Calculated properties

amorphous SiO$_{2}$ surface bearing 4.1 OH groups per nm², reaction O-H* + Hf(MeCp)2Me(OMe) → O-Hf(MeCp)2(OMe)* + CH4 (Hf(MeCp)2Me(OMe) = methoxo(methyl)bis(methylcyclopentadienyl)hafnium) at a full inhibitor layer of butylphosphonic acid (bound by BuPO3H2 + OH* → PC4H10O3* + H2O; 3.4 per nm²), 1.45 nm² of surface per supercell by optB88-vdW//r2SCAN+rVV10 (remark: not checked against measurements; from a constrained structure, not a true saddle; one patch of a glass that a learned potential made; the slab has a lower form) → TS energy relative to separated reactants 3.39 eV, ΔE‡ (from the adsorbed state) 4.74 eV, change in transition-state energy on inhibition, inhibited minus uninhibited, most favourable site on each surface 4.45 eV